Task: estimate the r²SCAN+U result for double perovskite Ca2FeO6W.
Answer: formation enthalpy -2.68 eV per atom

Q: What does DFT (r2SCAN) give for LiAgSb (F-43m)?
A: The formation enthalpy is -0.30 eV per atom.

Task: estimate the DFT (r2SCAN) result for AlB6Zn (No. 64).
Answer: formation enthalpy 0.17 eV per atom

Task: estimate the DFT (r2SCAN) result for CRu3Sc (No. 221).
Answer: formation enthalpy -0.30 eV per atom

Q: What does DFT (r2SCAN) give for AgPt2Ra2 (No. 71)?
A: The formation enthalpy is -0.56 eV per atom.

Task: estimate the DFT (r2SCAN) result for F3O3Ta2 (No. 166).
Answer: formation enthalpy -3.23 eV per atom

Task: estimate the r²SCANh result for Hg2LaNaO12Ti4 (No. 44) (spin polarisation off).
Answer: formation enthalpy -2.74 eV per atom

Q: What does r²SCAN+rVV10 give for SnIrTe (P213)?
A: The formation enthalpy is -0.25 eV per atom.